Computed values

| Compound | Symmetry | Case | Method | Remark | Result |
|---|---|---|---|---|---|
| CaRu2O6 | P-31m | neutral O vacancy, 27-atom cell | DFT-PBEsol | doubtful: the moment doesn't fit the electron count, so bands are partly filled on this k-mesh | net magnetic moment of the simulation cell (spin only) 1.221 Bohr magnetons; highest spin magnetic moment among all atomic sites 0.399 Bohr magnetons |
| tetragonal Rb2TeI6 | - | neutral I vacancy (5-fold site), supercell size: 36 atoms | r2SCAN+D4 | - | net magnetic moment of the simulation cell (spin only) 1 Bohr magnetons; highest spin magnetic moment among all atomic sites 0.395 Bohr magnetons |
| KTaO3 | C2/c | neutral Ta vacancy (6-fold site), 40-atom cell | r2SCAN+rVV10 | - | net magnetic moment of the simulation cell (spin only) 1 Bohr magnetons; highest spin magnetic moment among all atomic sites 0.193 Bohr magnetons |
| Cd7STe6 | R3m, no. 160 | Al atom occupying a Cd lattice site (site 5 of 7), 1-in-21 replacement | r2SCAN+D3(BJ)-ATM | doubtful: the moment doesn't fit the electron count, so bands are partly filled on this k-mesh | net magnetic moment of the simulation cell (spin only) 0.539 Bohr magnetons; highest spin magnetic moment among all atomic sites 0.036 Bohr magnetons |
| NaAlPb2O6 | R3, no. 146 | neutral Al-on-Pb antisite defect (site 2 of 2), supercell size: 40 atoms | PBEsol+D3(BJ) | - | net magnetic moment of the simulation cell (spin only) 1 Bohr magnetons; highest spin magnetic moment among all atomic sites 0.202 Bohr magnetons |
| H2Cd2O3 | - | neutral H vacancy in a sheet, supercell size: 28 atoms | DFT-PBEsol | - | net magnetic moment of the simulation cell (spin only) 1 Bohr magnetons; highest spin magnetic moment among all atomic sites 0.393 Bohr magnetons |
| Al6As5Sb | P3m1, no. 156 | neutral As vacancy (site 2 of 5), supercell size: 48 atoms | hybrid DFT (HSE06) | doubtful | net magnetic moment of the simulation cell (spin only) 0.500 Bohr magnetons; highest spin magnetic moment among all atomic sites 0.038 Bohr magnetons |
| D03 Fe3Ga | - | Hg atom occupying a Ga lattice site, doped with 25% mercury | AM05 | - | net magnetic moment of the simulation cell (spin only) 24.86 Bohr magnetons; highest spin magnetic moment among all atomic sites 2.460 Bohr magnetons |
| Li3TaO4 | P2/c, no. 13 | neutral Li vacancy (site 6 of 6), supercell size: 48 atoms | DFT (LDA) | - | net magnetic moment of the simulation cell (spin only) 0.932 Bohr magnetons; highest spin magnetic moment among all atomic sites 0.122 Bohr magnetons |
| GeSiN2O | Pc | S substituting for N (site 1 of 4), 1 in 16 | DFT (r2SCAN) | - | net magnetic moment of the simulation cell (spin only) 1 Bohr magnetons; highest spin magnetic moment among all atomic sites 0.182 Bohr magnetons |
| tavorite FeSO4F | C2/c, no. 15 | Cd atom occupying a Fe lattice site, 1-in-4 replacement | DFT (r2SCAN) | not the ground state | net magnetic moment of the simulation cell (spin only) 14 Bohr magnetons; highest spin magnetic moment among all atomic sites 4.057 Bohr magnetons |
| beta-SiC | - | W atom occupying a Si lattice site, 1-in-27 replacement | BLYP | doubtful: the moment doesn't fit the electron count, so bands are partly filled on this k-mesh | net magnetic moment of the simulation cell (spin only) 1.554 Bohr magnetons; highest spin magnetic moment among all atomic sites 0.996 Bohr magnetons |
| Cu2ZnSnO4 | C2/m, no. 12 | neutral Zn-on-Sn antisite defect, supercell size: 32 atoms | DFT (LDA) | - | net magnetic moment of the simulation cell (spin only) 2 Bohr magnetons; highest spin magnetic moment among all atomic sites 0.201 Bohr magnetons |
| half-Heusler TiPtGe | - | W atom occupying a Ti lattice site, 1-in-8 replacement | DFT (LDA) | doubtful: the moment doesn't fit the electron count, so bands are partly filled on this k-mesh | net magnetic moment of the simulation cell (spin only) 1.251 Bohr magnetons; highest spin magnetic moment among all atomic sites 0.496 Bohr magnetons |
| Ba2WO5 | Pnma, no. 62 | Sc atom occupying a W lattice site, 1-in-4 replacement | r2SCAN+D3(BJ) | - | net magnetic moment of the simulation cell (spin only) 3 Bohr magnetons; highest spin magnetic moment among all atomic sites 0.869 Bohr magnetons |
| PdSe2O5 | C2/c, no. 15 | Sb atom occupying a Se lattice site, 1-in-8 replacement | MS1 | - | net magnetic moment of the simulation cell (spin only) 1 Bohr magnetons; highest spin magnetic moment among all atomic sites 0.307 Bohr magnetons |
| wolframite InTaO4 | P2/c, no. 13 | Pd atom occupying a Ta lattice site, 1-in-4 replacement | r2SCAN+D3(BJ)-ATM | - | net magnetic moment of the simulation cell (spin only) 1 Bohr magnetons; highest spin magnetic moment among all atomic sites 0.287 Bohr magnetons |
| CsSnGaF6 | P1 | neutral F vacancy (site 4 of 6), 27-atom cell | N12 | - | net magnetic moment of the simulation cell (spin only) 1 Bohr magnetons; highest spin magnetic moment among all atomic sites 0.234 Bohr magnetons |
| ordered Mg0.4Cd0.2Zn0.4Se | Imm2, no. 44 | Sb atom occupying a Se lattice site (next to 3 Mg and 1 Zn), doped with 10% antimony | DFT-PBEsol | doubtful | net magnetic moment of the simulation cell (spin only) 0.333 Bohr magnetons; highest spin magnetic moment among all atomic sites 0.076 Bohr magnetons |
| Ga3AlSeTe5 | Cm | Bi substituting for Te (site 2 of 5), 1 in 15 | DFT-PBEsol | doubtful | net magnetic moment of the simulation cell (spin only) 0.196 Bohr magnetons; highest spin magnetic moment among all atomic sites 0.020 Bohr magnetons |
| MnHfF6 | Fm-3m, no. 225 | Y atom occupying a Hf lattice site, 1-in-4 replacement | hybrid DFT (HSE06) | - | net magnetic moment of the simulation cell (spin only) 19 Bohr magnetons; highest spin magnetic moment among all atomic sites 4.665 Bohr magnetons |
| NaTl3Cu4Te2O12 | C2/m | In substituting for Tl (site 2 of 2), 1 in 6 | DFT-PBEsol | not the ground state | net magnetic moment of the simulation cell (spin only) 6 Bohr magnetons; highest spin magnetic moment among all atomic sites 0.545 Bohr magnetons |
| Sc2I3 | C2/m, no. 12 | Ti atom occupying a Sc lattice site (4-fold site), doped with 25% titanium | DFT (LDA) | - | net magnetic moment of the simulation cell (spin only) 1 Bohr magnetons; highest spin magnetic moment among all atomic sites 0.698 Bohr magnetons |
| La2TeH4 | R-3m | P substituting for Te, 25% P | mBJ | - | net magnetic moment of the simulation cell (spin only) 1 Bohr magnetons; highest spin magnetic moment among all atomic sites 0.363 Bohr magnetons |
| Mn2B | I4/mcm, no. 140 | Co atom occupying a Mn lattice site, 1-in-16 replacement | DFT-PBEsol | doubtful | net magnetic moment of the simulation cell (spin only) 1.552 Bohr magnetons |
| Rb2Ba3Cu2Sb2S10 | C2/m, no. 12 | neutral H in an interstitial position, supercell size: 38 atoms | DFT-PBEsol | doubtful: it relaxed to a cell whose proportions differ from the given one's by over 8% | net magnetic moment of the simulation cell (spin only) 0.923 Bohr magnetons; highest spin magnetic moment among all atomic sites 0.089 Bohr magnetons |
| ordered Ga0.5Al0.5P0.5As0.5 | P3m1, no. 156 | neutral Al-on-P antisite defect, supercell size: 36 atoms | DFT (r2SCAN) | doubtful: the moment doesn't fit the electron count, so bands are partly filled on this k-mesh | net magnetic moment of the simulation cell (spin only) 1.464 Bohr magnetons; highest spin magnetic moment among all atomic sites 0.135 Bohr magnetons |
| pyrochlore Gd2Sn2O7 | - | Ge atom occupying a Sn lattice site, 1-in-8 replacement | DFT (r2SCAN) | - | net magnetic moment of the simulation cell (spin only) 56 Bohr magnetons; highest spin magnetic moment among all atomic sites 6.751 Bohr magnetons |
| La3AgSiSe7 | P63 | Sb substituting for Se (site 1 of 3), 1 in 28 | vdW-DF2 | - | net magnetic moment of the simulation cell (spin only) 1.01 Bohr magnetons; highest spin magnetic moment among all atomic sites 0.219 Bohr magnetons |
| Cs3KS2 | P-4m2 | Ba substituting for Cs (site 2 of 3), 1 in 12 | MS0 | doubtful | net magnetic moment of the simulation cell (spin only) 0.111 Bohr magnetons; highest spin magnetic moment among all atomic sites 0.002 Bohr magnetons |
| TiO2-II | Pbcn, no. 60 | As atom occupying an O lattice site, 1-in-32 replacement | TASK | - | net magnetic moment of the simulation cell (spin only) 1 Bohr magnetons; highest spin magnetic moment among all atomic sites 0.550 Bohr magnetons |
| FeGa3 | P42/mnm | Ir substituting for Fe, 1 in 8 | DFT (r2SCAN) | doubtful | net magnetic moment of the simulation cell (spin only) 1 Bohr magnetons; highest spin magnetic moment among all atomic sites 0.890 Bohr magnetons |